{"formula": "rhombohedral TlScF₆", "sg": "R3̄", "xc": "PBEsol", "single-crystal elastic constant C33 [GPa]": 43.27, "single-crystal elastic constant C44 [GPa]": 28.16, "νH": -0.135, "longitudinal wave velocity of the polycrystalline aggregate [km s⁻¹]": 2.402, "isotropic aggregate VS [km s⁻¹]": 1.797, "Debye temperature ΘD from the average sound velocity [K]": 228.2}
{"formula": "Y2Al3BN6", "sg": "R3", "xc": "HSE12s", "theoretical smallest direct gap [eV]": 3.962}
{"formula": "orthorhombic Y₄Sb₃Bi", "sg": "Cmmm", "xc": "PET-OMat-S (machine-learned potential)", "volume [Å³/atom]": 30.4}
{"formula": "trigonal Mg₅ZnSe₃Te₃", "sg": "P3m1", "case": "(112̄0) plane strained biaxially by +1.5%", "xc": "LDA", "me* [m_e]": 0.15}